Computed values

an O vacancy with 2 N in place of 2 O beside it near the interface of amorphous Al2O3 on amorphous SiO2, 1.2 Å into the amorphous Al2O3 from interface 1 by TASK (remark: one site in one model; one charge is only metastable; the glass itself may hold the carrier; includes a wider rearrangement of the stack; an unsure charge correction; the same calculation in HSE06 missed its lab check) => (-2/-3) charge transition level above the VBM of amorphous Al2O3 6.47 eV